Computed values

* α-cristobalite SiO2(101) with 4.9 single silanols per nm², etch step (*CH2)(*O)2SiF + H(g) → (*CH2)(*O)SiF• + *OH (H• breaking the Si-O back bond, from the O side; CH2 in place of one of the site's O neighbours), 1.63 nm² cell: r2SCAN+rVV10 highest occupied level of the slab (before the step, relative to vacuum) -8.18 eV, lowest unoccupied level of the slab (before the step, relative to vacuum) -1.49 eV, highest occupied level of the slab (after the step, with any gaseous product gone, relative to vacuum) -5.24 eV, lowest unoccupied level of the slab (after the step, with any gaseous product gone, relative to vacuum) -2.65 eV